DFT results

compound; system; method; remark; binding energy (positive if bound) relative to interstitial H 6.6 Å into the Si0.75Ge0.25 (Fermi level at the VBM of Si0.75Ge0.25) [eV]; binding energy (positive if bound) relative to interstitial H 6.6 Å into the Si0.75Ge0.25 (Fermi level at mid-gap of Si0.75Ge0.25) [eV]
H-containing S_Si complex near the interface of HfO2/SiO2 on Si0.75Ge0.25(001) coherently strained to Si; 2.5 Å into the Si0.75Ge0.25 from interface 1, the upper (001) face of Si0.75Ge0.25 against SiO2; r²SCAN; "one site in one model; includes a wider rearrangement of the stack; not checked against measurements"; 1.71; 1.99